r2SCAN+rVV10 gives TlAuSnS₃ (P2₁/m) a cell volume per atom of 25.4 Å³/atom. r2SCAN predicts that Sr2Pd3Si2 (C2/m) has a cell volume per atom of 21.2 Å³/atom. r2SCAN gives MnCu₃Zn₆ (P2₁/m) a cell volume per atom of 13.1 Å³/atom. r2SCAN gives CaRhPtAl₅ (Imm2) a cell volume per atom of 18.0 Å³/atom. r2SCAN+rVV10 predicts that Rb3SnCl6 (P21/c) has a cell volume per atom of 32.7 Å³/atom. r2SCAN gives Sr₂ZrNbO₆ (P4/mmm) a cell volume per atom of 13.7 Å³/atom. r2SCAN predicts that Y₂RhPd₃Ge₄ (P4̄m2) has a cell volume per atom of 18.0 Å³/atom. r2SCAN predicts that La₄Ga₂O (I4/mmm) has a cell volume per atom of 27.8 Å³/atom. r2SCAN predicts that Sc₂AlB₆ (P6/mmm) has a cell volume per atom of 9.4 Å³/atom. r2SCAN predicts that Pd₄AuAs (C2/m) has a cell volume per atom of 15.7 Å³/atom. r2SCAN+U gives Li5WO5 (C2/m) a cell volume per atom of 9.6 Å³/atom. r2SCAN+U predicts that FrEu₂Cr₂F₁₁ (I4/mmm) has a cell volume per atom of 16.0 Å³/atom. r2SCAN+rVV10 gives C₈H₁₀CuNS (R3) a cell volume per atom of 9.8 Å³/atom. r2SCAN gives Hf₅Zr₃ (Pmm2) a cell volume per atom of 22.8 Å³/atom. r2SCAN gives TmCuGe (P63/mmc) a cell volume per atom of 18.2 Å³/atom. r2SCAN predicts that Na₃Mn₃VSe₈ (R3̄m) has a cell volume per atom of 22.3 Å³/atom.